Simulation summary

We ran r2SCAN+rVV10 on the reaction C5H7O2* + H2 → Hacac + H* at a full inhibitor layer of acetylacetone (enol) (bound by Hacac + OH* → C5H7O2* + H2O; 3.3 per nm²) on a-HfO2 with a surface OH coverage of 6.7 per nm² (1.19 nm² cell) (remark: one patch of a glass that a learned potential made) and found that its d_H-Hf (new bond, product state) is 2.34 Å.